| Crystal | Space group | Case | Theory | Remark | Result |
|---|---|---|---|---|---|
| Y4N3F3 | C2 | - | PET-MAD-S 1.6 (machine-learned potential) | - | Hill shear modulus 34.23 GPa; Young's modulus (Voigt–Reuss–Hill average) 92.41 GPa |
| W-Mo compound WMo | No. 146 | biaxial ε∥ = -1.2%, (10-10) plane | r2SCAN meta-GGA | - | volume per atom 16 A^3/atom |
| Ba2InTaO6 (barium indium tantalum oxide) | No. 123 | - | MACE-MPA-0 (machine-learned potential) | - | Hill shear modulus 79.52 GPa; Young's modulus (Voigt–Reuss–Hill average) 199.6 GPa; elastic stiffness coefficient c11 270.1 GPa; elastic stiffness coefficient c12 83.33 GPa; elastic stiffness coefficient c13 76.81 GPa; elastic stiffness coefficient c33 214.9 GPa |
| Mo1 S3 Se1 Sn1 | No. 156 | - | vdW-DF-cx | doubtful | electronic DOS in a window of about ±0.2 eV centered on the Fermi energy 0.230 states/eV per atom |